Simulation summary

With DFT-r2SCAN, we obtain for MoSi2 (C11b), (114)[1-10] symmetric tilt GB, Ru on Mo site (area per solute atom of 0.81 nm²) (remark: not checked against measurements) a segregation energy at the most stable site, relative to a substitutional site in bulk MoSi2 (negative = favorable segregation) of -1.07 eV.